Computed values

## rearranged CaH2⁺ → CaH + H⁺ (gas phase)
ωB97M-V//ωB97X-D3(BJ) results
remark: not checked against measurements
dissociation energy at 0 K: 10.03 eV

## formation of the SeO⁻ product ion from gas-phase SeO(OH)⁻ by OH loss
ωB97M-V//ωB97X-D3(BJ) results
remark: not checked against measurements
dissociation energy at 0 K: 2.56 eV

## reaction LaCl2I⁺(g) → LaCl2(g) + I⁺(g)
ωB97M-V//ωB97X-D3(BJ) results
remark: not checked against measurements; includes a large, rough spin-orbit shift
dissociation energy at 0 K: 5.11 eV

## gas-phase dissociation SeH(OEt)⁻ → SeH⁻ + OEt
ωB97M-V//ωB97X-D3(BJ) results
remark: not checked against measurements; a structure keeps a stray imaginary mode
dissociation energy at 0 K: 0.56 eV

## gas-phase dissociation SnH3(NMe2)⁻ → SnH2(NMe2)⁻ + H
ωB97M-V//ωB97X-D3(BJ) results
remark: not checked against measurements; the ion is at best metastable
dissociation energy at 0 K: 0.91 eV

## gas-phase dissociation c-C4H3F5⁻ (much stretched) → C4H3F4⁻ (SMILES F[C]1CC(F)C1(F)F) + F, parent molecule: 1,1,2,2,3-pentafluorocyclobutane
ωB97M-V//ωB97X-D3(BJ) results
remark: not checked against measurements; the ion is at best metastable
dissociation energy at 0 K: 3.18 eV

## the gas-phase dissociation AlPhCl2⁺ → AlCl2⁺ + Ph
ωB97M-V//ωB97X-D3(BJ) results
remark: not checked against measurements
dissociation energy at 0 K: 2.72 eV

## gas-phase dissociation tBuOH⁺ → CH3C(CH2)(CH3)OH + H⁺, parent molecule: tert-butanol
ωB97M-V//ωB97X-D3(BJ) results
remark: not checked against measurements
dissociation energy at 0 K: 8.20 eV

## gas-phase dissociation Ge(NMe2)3⁻ → Ge(NMe2)2 + NMe2⁻
ωB97M-V//ωB97X-D3(BJ) results
remark: not checked against measurements
dissociation energy at 0 K: 2.40 eV

## gas-phase dissociation SiMe2(OtBu)⁺ → SiMe(OtBu) + CH3⁺
ωB97M-V//ωB97X-D3(BJ) results
remark: not checked against measurements
dissociation energy at 0 K: 6.24 eV

## gas-phase dissociation Ir(acac)⁺ → Ir + acac⁺ (rearranged), acac: acetylacetonato
ωB97M-V//ωB97X-D3(BJ) results
remark: not checked against measurements; includes a large, rough spin-orbit shift
dissociation energy at 0 K: 4.64 eV

## gas-phase dissociation InMe3(PMe3)⁺ → InMe2(PMe3) + CH3⁺
ωB97M-V//ωB97X-D3(BJ) results
remark: not checked against measurements
dissociation energy at 0 K: 5.36 eV

## the gas-phase dissociation SiH2(thf)⁻ (in loosely held pieces) → SiH(thf) + H⁻, thf: tetrahydrofuran
ωB97M-V//ωB97X-D3(BJ) results
remark: not checked against measurements
dissociation energy at 0 K: 2.93 eV

## gas-phase dissociation 1,4-C6H4(NH2)2⁺ → C6H6N (SMILES Nc1cc[c]cc1) + NH2⁺, parent molecule: 1,4-diaminobenzene
ωB97M-V//ωB97X-D3(BJ) results
remark: not checked against measurements
dissociation energy at 0 K: 8.98 eV

## the gas-phase dissociation SnCl3(OPh)⁺ → SnCl3⁺ + OPh
ωB97M-V//ωB97X-D3(BJ) results
remark: not checked against measurements
dissociation energy at 0 K: 2.86 eV

## the gas-phase dissociation SnMeI3⁻ → SnMeI2 + I⁻
ωB97M-V//ωB97X-D3(BJ) results
remark: not checked against measurements
dissociation energy at 0 K: 1.71 eV